Computed values

Formula & Space group & Method & Remark & Energy of formation [eV/atom] \\
\hline
cubic YAlF$_{6}$ & Fm-3m, cubic & HSE06 & doubtful: it includes the strain energy of another functional's geometry & -4.06 \\
Ga5AlP4Sb2 & Pmm2 & PBEsol & - & -0.28 \\
Al3BSb4 & R3m & rev-vdW-DF2 & doubtful: it includes the strain energy of another functional's geometry & 0.09 \\
monoclinic Sc$_{4}$AsSbPBi & P2/m, monoclinic & PBEsol & - & -1.06 \\
tetragonal Sr$_{3}$AlO$_{4}$F & I4/mcm, tetragonal & r2SCAN+D3(BJ)-ATM & - & -3.40 \\
orthorhombic Ba$_{4}$N$_{2}$Se & Cmcm, orthorhombic & PET-OMat-S (machine-learned potential) & - & -0.84 \\
trigonal Mo$_{5}$W$_{4}$ & P-3m1, trigonal & HSE06 & - & -0.01 \\
trigonal LaLuCu$_{2}$O$_{4}$ & P-3m1, trigonal & r2SCAN+rVV10 & doubtful: it includes the strain energy of another functional's geometry & -2.53 \\
tetragonal Nb$_{3}$Mo$_{2}$Rh & P4/mmm, tetragonal & HSE06 & doubtful: it includes the strain energy of another functional's geometry & -0.29 \\
Ti6PtGa & Pm-3 & PET-MAD-S 1.6 (machine-learned potential) & - & -0.51 \\
hexagonal KLuO$_{2}$ & P6$_{3}$/mmc, hexagonal & r²SCAN & - & -3.02 \\
ScPdSi & P-6m2 & vdW-DF & - & -0.86 \\
tetragonal MgLiCuSnSe$_{4}$ & I-4, tetragonal & HSE06 & - & -0.86 \\
triclinic Au$_{2}$ZnSnS$_{3}$Se & P1, triclinic & PBEsol & - & -0.27 \\
orthorhombic Hf$_{4}$PdAg & Cmmm, orthorhombic & HSE06 & - & -0.33 \\
cubic Mn$_{2}$RhIn & F-43m, cubic & HSE06 & not the ground state & -0.37 \\
tetragonal Sc$_{4}$HfCu & P4/mmm, tetragonal & WC & - & -0.06 \\
orthorhombic CsTlInNbTe$_{4}$ & I222, orthorhombic & mBEEF & - & -0.54 \\
stannite Cu2ZnSiS4 & I-42m & PBEsol & - & -0.60 \\
monoclinic In$_{2}$Ga$_{5}$Sb$_{4}$As$_{3}$ & Cm, monoclinic & MS0 & doubtful: it includes the strain energy of another functional's geometry & -0.19 \\
orthorhombic ordered Si$_{0.25}$Ge$_{0.75}$SSe & Imm2, orthorhombic & rev-vdW-DF2 & doubtful: it includes the strain energy of another functional's geometry & -0.35 \\
tetragonal ScPt$_{2}$Cu & I4/mmm, tetragonal & r2SCAN+SOC & - & -0.90 \\
trigonal Ga$_{2}$InSb$_{2}$ & P-3m1, trigonal & HSE06 & - & -0.01 \\
Au3AgCu2 & P4/mmm & r²SCAN & - & -0.06 \\
Mg2ScIn & P4/mmm & r2SCAN+SOC & - & -0.31 \\
trigonal LiYSeTe & P3m1, trigonal & r2SCAN+rVV10 & doubtful: it includes the strain energy of another functional's geometry & -1.74 \\
orthorhombic Ti$_{2}$Co$_{3}$Al & Cmmm, orthorhombic & OFR2 & doubtful: it includes the strain energy of another functional's geometry & -0.53 \\
tetragonal ordered GaP$_{0.2}$As$_{0.8}$ & I-4, tetragonal & HSE06 & - & -0.47 \\
Y2CN2O2 & P-3m1 & r²SCAN & - & -2.43 \\
rhombohedral Ba$_{2}$CuAu & R3m, rhombohedral & rev-vdW-DF2 & - & -0.41 \\
monoclinic SnWMoS$_{6}$ & Cm, monoclinic & optB88-vdW & - & -0.66 \\
monoclinic ordered AlSe$_{0.5}$S$_{0.5}$ & P2/m, monoclinic & WC & doubtful: it includes the strain energy of another functional's geometry & -0.71 \\